* ordered ZnSe<sub>0.5</sub>Te<sub>0.5</sub> (P3m1, #156): LDA directional harmonic mean hole mass ⟨1/m<sub>h</sub>*⟩⁻¹ 0.200 mₑ, G<sub>VRH</sub> 27.54 GPa, Hill Young's modulus E<sub>H</sub> 71.86 GPa, stiffness matrix element C11 100.2 GPa, stiffness matrix element C12 45.49 GPa